Computed values

We ran HSE06 on Y on Al's site next to interstitial N in wurtzite AlN [P63mc] (charge +1, spin 1, about C1 symmetry, nucleus: Al with 4 N at 1.84 to 1.88 Å, 2.75 Å from the atom with the most spin) (remark: the isotropic part lacks core polarization) and found that its isotropic ²⁷Al hyperfine coupling a is 28.9 MHz and its axial ²⁷Al hyperfine coupling b (A∥ = a + 2b) is 5.24 MHz.
We ran DD-PBE0 on HSE06 geometries on the $\mathrm{La_{Al}}$–$\mathrm{O_{i}}$ center in corundum (Al$_2$O$_3$) (charge -1, spin 1/2, about C1 symmetry, nucleus: Al with 6 O at 1.80 to 2.05 Å, 2.41 Å from the atom with the most spin) (remark: this charge is never the stable one; the isotropic part lacks core polarization) and found that its isotropic ²⁷Al hyperfine coupling a is -16.0 MHz and its axial ²⁷Al hyperfine coupling b (A∥ = a + 2b) is 0.92 MHz.